DFT results

| Formula | Space group | Functional | Energy of formation [eV per atom] |
|---|---|---|---|
| Mo1 Ru1 Ti1 V1 | F$\bar{4}$3m | r2SCAN | -0.38 |